DFT results

According to HSE06 ΔSCF on r²SCAN+rVV10 geometries, an F atom (in F5W; bonded to W; 1.9 Å above the adsorbate-free surface's top heavy atom; one of 2 alike) of the adsorbed product of the step WF6 → WF5* + F* on bare (-111) surface of monoclinic HfO₂ (adsorbate coverage of 0.76 per nm²) (remark: not checked against measurements; the product may have lower forms; less sure, as electrons probably drifted into a level that the hole pulls down) has a F 1s core-electron binding energy shift (ΔCEBE) relative to F bound to W in an isolated WF₆ molecule of -2.85 eV.